{"compound": "Ca2ZnAsP", "space_group": "P21/m", "method": "HSE06", "computed band gap [eV]": 1.14}
{"compound": "NaTiP2O7", "space_group": "P21/c", "method": "r2SCAN+U shifted to the HSE06 gap", "static index of refraction (electronic only)": 1.66, "optical dielectric constant": 2.75, "real refractive index (589 nm)": 1.68, "long-wavelength Δn": 0.028, "birefringence value (Δn) at λ = 589 nm": 0.030, "νd": 45}
{"compound": "Cs2KCd2Cl7", "space_group": "I4/mmm", "method": "r2SCAN+rVV10", "formation energy per atom [eV/atom]": -1.91}
{"compound": "Y2Rh3Ga", "space_group": "R-3m", "method": "r²SCAN", "unscreened intraband plasma energy [eV]": 3.92, "lowest of the three principal unscreened plasma energies [eV]": 3.35, "energy of the lowest plasmon mode [eV]": 11.61, "localised surface plasmon Q factor (−ε1/ε2) for 633 nm light": 0.07, "solar absorptivity of the opaque material [%]": 40, "T_vis of a 10 nm film [%]": 18}
{"compound": "CuZnRhO4", "space_group": "Imma", "method": "r²SCAN", "formation energy per atom [eV/atom]": -1.07}
{"compound": "NaFe2(HPO4)(PO4)", "space_group": "P-1", "method": "r2SCAN+U", "H quadrupolar coupling constant CQ (absolute value) [MHz]": 0.176, "highest H NQR frequency [MHz]": 0.138}
{"compound": "Y2NiIr3Ga4", "space_group": "P-4m2", "method": "r²SCAN", "ρλ along the worst axis [×10⁻¹⁶ Ω m²]": 27.1}
{"compound": "HfSn2", "space_group": "Fddd", "method": "r²SCAN", "interband ε2 at 0.5 eV": 33, "interband ε2 at 0.75 eV": 40, "interband ε2 at 1 eV": 27, "interband ε2 at 1.25 eV": 23, "interband ε2 at 1.5 eV": 28, "interband ε2 at 2 eV": 23}
{"compound": "BaCoS2", "space_group": "P-1", "method": "r²SCAN", "stiffness coefficient c24 [GPa]": 0.9, "stiffness coefficient c25 [GPa]": -0.2, "stiffness coefficient c26 [GPa]": 0.1, "stiffness coefficient c34 [GPa]": 0.5, "stiffness coefficient c35 [GPa]": -0.1, "stiffness coefficient c36 [GPa]": -0.2}
{"compound": "Ag6Zn5", "space_group": "C2/m", "method": "r²SCAN", "formation energy per atom [eV/atom]": 0.01}
{"compound": "Y3Rh4Ge13", "space_group": "Pm-3n", "method": "r²SCAN", "average volume per atom [Å³ per atom]": 18.0}
{"compound": "CsVSe2S", "space_group": "P-1", "method": "r2SCAN+rVV10", "average electron effective mass [m_e]": 5.60}